Computed values

1. C2 Hf3 O1 (space group C2/m, No. 12), (20-3) facet: GGA-PBEsol surface formation energy 2.05 J m⁻²